crystal, case, functional, remark, "O 1s core ionization energy (relative to the vacuum level of the surface with no adsorbate, calibrated using one experimental peak) [eV]", O 1s relative binding energy (substrate line set to zero) [eV]
hydroxylated m-HfO2(-111) slab with 2.3 singly coordinated and 2.3 bridge-bonded OH groups per nm² of surface, "surface O atom (bonded to H and 3 Hf; donating an H bond to Cl; 1.2 Å below the adsorbate-free surface's top heavy atom) beside reacted WCl6 (split into Cl5W (on Hf and O) and Cl (on Hf)), coverage 0.76 per nm²", HSE06 ΔSCF on r2SCAN+rVV10 geometries, "its lab check passed, but had no case like this; other products may be lower", 537.00, 1.80
α-cristobalite SiO2(101) with 4.9 single silanols per nm², "surface O atom (bonded to H and Si, and to Al of the adsorbate; donating an H bond to O; level with the adsorbate-free surface's top heavy atom) beside the adsorbed product of the step O-AlMeCl* + O3 → O-AlCl(CH2-OOOH)* (earlier: AlMe2Cl monomer binds at O-H and loses Me as CH4), coverage 0.61 per nm²", HSE06 ΔSCF on r2SCAN+rVV10 geometries, "its lab check passed, but had no case like this; the product may have lower forms", 539.39, 1.43